Computed values

TiAuIn (No. 216) was studied in MS0, where its electron band mass equals 0.68 m₀. Within HISS, In7P2As5 (No. 160) is found to have an electron band mass of 0.06 m₀. Ba4AsBr5 (No. 71) was studied in optB86b-vdW, where its electron band mass equals 0.47 m₀. Within TM, Mg3MnSe2Te2 (No. 160) (remark: not the ground state; doubtful) is found to have an electron band mass of 5.46 m₀.